DFT results

B2GP-PLYP-D3(BJ)//ωB97X-D3(BJ) run on gas-phase dissociative electron attachment e⁻ + SiF3(NEtMe) → SiF2(NEtMe) + F⁻ (remark: not checked against measurements) finished: 0 K thermochemical limit for the reaction = 3.57 eV
B2GP-PLYP-D3(BJ)//ωB97X-D3(BJ) run on the gas-phase ion-pair formation e⁻ + ZnCl(O2CH) → Zn(O2CH)⁺ + Cl⁻ + e⁻ (remark: not checked against measurements) finished: 0 K thermochemical limit for the reaction = 9.10 eV
ωB97M-V//ωB97X-D3(BJ) run on electron ionization of gaseous Ti(SiH3)4 with neutral loss of Ti(SiH3)3 to leave SiH3⁺ and 2 free electrons (remark: not checked against measurements; unsure, as CCSD(T) disagrees) finished: 0 K thermochemical limit for the reaction = 9.54 eV
ωB97M-V//ωB97X-D3(BJ) run on polar dissociation of an isolated CH3I molecule to CH2I⁺ and H⁻ by electron impact (remark: not checked against measurements) finished: 0 K thermochemical limit for the reaction = 11.88 eV
PBE0-D3(BJ)//ωB97X-D3(BJ) run on gas-phase dissociative electron attachment e⁻ + BMe2(NHMe) → BMe2⁻ + NHMe (remark: not checked against measurements) finished: 0 K thermochemical limit for the reaction = 5.52 eV
ωB97M-V//ωB97X-D3(BJ) run on gas-phase dissociative electron attachment e⁻ + SiMe(NH2) → Si(NH2) + CH3⁻ (remark: not checked against measurements) finished: 0 K thermochemical limit for the reaction = 3.12 eV
CCSD(T)//ωB97X-D3(BJ) run on electron ionization of gaseous CoBr(CO)2 with neutral loss of CoBr(CO) to leave CO⁺ and 2 free electrons (remark: not checked against measurements) finished: 0 K thermochemical limit for the reaction = 14.99 eV
PBE0-D3(BJ)//ωB97X-D3(BJ) run on the gas-phase dissociative ionization e⁻ + BHCl → BCl + H⁺ + 2 e⁻ (remark: not checked against measurements) finished: 0 K thermochemical limit for the reaction = 16.51 eV
PBE0-D3(BJ)//ωB97X-D3(BJ) run on gas-phase ion-pair formation e⁻ + Si(NEt2)(OMe)2 → Si(OMe)2⁺ + NEt2⁻ + e⁻ (remark: not checked against measurements) finished: 0 K thermochemical limit for the reaction = 9.77 eV
r2SCAN-D4//ωB97X-D3(BJ) run on gas-phase dissociative ionization e⁻ + AlMe3(OH2) → AlMe3⁺ + H2O + 2 e⁻ (remark: not checked against measurements) finished: 0 K thermochemical limit for the reaction = 9.35 eV
r2SCAN-D4//ωB97X-D3(BJ) run on the gas-phase dissociative electron attachment e⁻ + InHCl → InH⁻ + Cl (remark: not checked against measurements) finished: 0 K thermochemical limit for the reaction = 2.48 eV
ωB97M-V//ωB97X-D3(BJ) run on TaH2F + F⁺ + 2e⁻ channel in the electron ionization of gas-phase TaH2F2 (remark: not checked against measurements) finished: 0 K thermochemical limit for the reaction = 24.10 eV